| Formula | Symmetry | System | Theory | Remark | Result |
|---|---|---|---|---|---|
| amorphous WO3 with 4.1 OH per nm² (a model of tungsten's native oxide) versus amorphous Si3N4 with 4.3 NH2 and 4.3 NH per nm² | - | initial uptake of bis(acetylacetonato)dioxomolybdenum with no inhibitor, precursor at 10 Pa | transition-state theory on HSE06-D3(BJ)//r2SCAN+rVV10 (no better than guessing on published processes) | r2SCAN+rVV10 missed its lab check on sticking probabilities; first steps on ideal surfaces, not a film's selectivity; one patch of a glass that a learned potential made; the limits are for a further step that takes 1 s or no time; the slab has a lower form; this approach missed its lab check on selectivity; uptake on Si3N4 may be too low; uptake on oxidised W is rough | lower limit of log10 of the uptake rate on oxidised W over that on Si3N4 (150 °C) -13.6; lower limit of log10 of the uptake rate on oxidised W over that on Si3N4 (250 °C) -14.3; lower limit of log10 of the uptake rate on oxidised W over that on Si3N4 (350 °C) -12.4; upper limit of log10 of the uptake rate on oxidised W over that on Si3N4 (150 °C) 0.0; upper limit of log10 of the uptake rate on oxidised W over that on Si3N4 (250 °C) -2.6; upper limit of log10 of the uptake rate on oxidised W over that on Si3N4 (350 °C) -2.6 |
| amorphous 10:1:1 indium-gallium-zinc oxide | - | In atom (bonded to 5 O; 3.61 Å from the defect) at an O vacancy holding one H (charge +1; as H on metal; the missing O was bonded to 3 In; nearest metals In at 2.0 Å, In at 2.3 Å, In at 2.4 Å, In at 3.1 Å and In at 3.6 Å) | LAK on r2SCAN geometries | such values missed their lab check, which had only other elements; a learned potential made the glass | quadrupole coupling C_Q of ¹¹⁵In -131 MHz |
| methylated amorphous SiO2 (a model of SiOCH), with 2.8 Si-CH3 and 1.4 OH per nm² | - | reaction O-H* + SiH3(nBu) → O-SiH2(nBu)* + H2 (SiH3(nBu) = butylsilane), 1.45 nm² cell | r2SCAN+rVV10 | this method missed its lab check on barriers; one patch of a glass that a learned potential made; the slab may have a lower form | activation barrier (from the adsorbed state) 1.58 eV; transition-state energy (relative to the separated reactants) 0.98 eV |
| tetragonal HfO₂ (P42/nmc) with cation sites 6.25% occupied by Mo and 3.12% vacant as charge compensation | - | σ = 0, single SQS configuration, Hf₂₉Mo₂O₆₄ | r2SCAN+rVV10 | not checked against measurements; the tetragonal cell is distorted, and is tetragonal only on average | mean optical permittivity 4.85 |
| IrH(PF₃)₄ adsorbate on Ir(111) | - | - | optB88-vdW//rev-vdW-DF2 | the same calculation in rev-vdW-DF2 missed its lab check on binding energies; some starts fell apart, so it may be short-lived | harmonic free energy of adsorption at 10 Pa (200 °C) 0.50 eV; harmonic free energy of adsorption at 10 Pa (300 °C) 0.78 eV; harmonic free energy of adsorption at 10 Pa (400 °C) 1.06 eV |
| a-HfO₂ with an OH site density of 6.7 sites/nm² | - | reaction O-H* + Hf(NMe2)4 → O-Hf(NMe2)3* + HNMe2 (Hf(NMe2)4 = tetrakis(dimethylamido)hafnium), 1.19 nm² supercell | optB88-vdW//r2SCAN+rVV10 | r2SCAN+rVV10 missed its lab check on barriers; a lower path may exist; one patch of a glass that a learned potential made | transition-state energy (relative to the separated reactants) -2.01 eV |
| 4H-SiC | - | Ir_Si, lowest-energy structure taken separately for each charge | DD-r2SCAN | not checked against measurements | relaxation volume (charge +1, Fermi level at the valence band top) 5.6 Å³; relaxation volume (charge +1, Fermi level at the conduction band bottom) 6.0 Å³; slope of the formation energy with tensile biaxial strain in the (001) plane (charge +1, Fermi level at the valence band top) -184 meV/%; slope of the formation energy with tensile strain under uniaxial stress along [100] (charge +1, Fermi level at the valence band top) -73 meV/% |
| gas-phase dissociation Cu(allyl)2⁻ (rearranged) → Cu(allyl) + allyl⁻ | - | - | ωB97M-V//ωB97X-D3(BJ) | not checked against measurements | dissociation energy at 0 K 2.88 eV |
| low-density amorphous InGaZnO₄ (4.75 g/cm³) | - | Ga atom (bonded to 4 O at 1.83 to 1.90 Å), defect-free, melt-quenched sample 7 | LAK on r2SCAN geometries | such values missed their lab check; a learned potential made the glass | quadrupole coupling C_Q of ⁷¹Ga -18.3 MHz |
| polar orthorhombic (Pca21) Hf₀.₅Zr₀.₅O₂ with Sc on 6.25% of the cation sites and compensating vacancies on 1.56% of the O sites | - | coherent with the (111) plane of the polar phase at -3% biaxial strain, in its own most stable orientation, one SQS supercell (Hf₁₅Zr₁₅Sc₂O₆₃) | HSE06 on r2SCAN+rVV10 geometries | not checked against measurements | calculated band gap (counting any defect levels) 5.0 eV |
| NH₃(ads) → NH₂(ads) + H(ads) on TiN(100) with mixed N/Ti termination | - | - | harmonic transition-state theory on optB88-vdW//rev-vdW-DF2 | the same calculation in rev-vdW-DF2 missed its lab check on barriers | log10 of the forward rate constant in s⁻¹ (200 °C) 2.1; log10 of the forward rate constant in s⁻¹ (300 °C) 3.8; log10 of the forward rate constant in s⁻¹ (400 °C) 5.1; log10 of the backward rate constant in s⁻¹ (300 °C, per site at unit coverages) 8.0; log10 of the reaction probability per collision from the gas (300 °C) -4.3 |
| hexagonal Ru | P6₃/mmc | free-standing 1.17 nm thick (10-10) film, ordered oxygen adlayer of 8.7 atoms per nm² on top of a slab of 10 atomic layers, each face cut at a plane of ruthenium 0.78 Å above the next plane | RPBE on rescaled r2SCAN geometries | this method missed its lab check on elements' work functions | work function (mean of the top and bottom faces) 5.10 eV |